tetragonal RuPt (No. 123) was studied in MACE-MPA-0 (machine-learned potential) (remark: without LO-TO splitting), where its top zone-centre optical mode equals 158 cm-1.

tetragonal NbMoIr₂Al₄ (No. 115) was studied in PBEsol (remark: without LO-TO splitting), where its top zone-centre optical mode equals 397 cm-1.

Within PBEsol, Ca4BiSe2I (I4/mmm) (on the lattice of Ca4BiTe2I) (remark: without LO-TO splitting) is found to have a top zone-centre optical mode of 184 cm-1.

Tl3Ga3SeS2Te3 (P1) (at 2 GPa) was studied in r²SCAN+D3(BJ) (remark: without LO-TO splitting), where its top zone-centre optical mode equals 337 cm-1.

Within HSE06, hexagonal Au₃Zn (No. 187) (remark: without LO-TO splitting) is found to have a top zone-centre optical mode of 195 cm-1.

Within PBEsol, orthorhombic In₂B₃P₅ (No. 44) (remark: without LO-TO splitting) is found to have a top zone-centre optical mode of 737 cm-1.

trigonal RbLaHgBr₆ (No. 149) (pressure: 1 GPa) was studied in r2SCAN (remark: without LO-TO splitting), where its top zone-centre optical mode equals 169 cm-1.

Within PBEsol, tetragonal HfRhPtAl (No. 119) (remark: without LO-TO splitting) is found to have a top zone-centre optical mode of 299 cm-1.

Within PBEsol, tetragonal Pt₄Zn₃Al (No. 139) (remark: without LO-TO splitting) is found to have a top zone-centre optical mode of 308 cm-1.

Within PBEsol, monoclinic AgBiO₃ (No. 12) (remark: without LO-TO splitting) is found to have a top zone-centre optical mode of 509 cm-1.

Within HSE06, orthorhombic In₄P₃Sb (No. 25) (remark: without LO-TO splitting) is found to have a top zone-centre optical mode of 327 cm-1.

Within SevenNet-l3i5 (machine-learned potential), orthorhombic ZnYAl₄ (No. 71) (remark: without LO-TO splitting) is found to have a top zone-centre optical mode of 325 cm-1.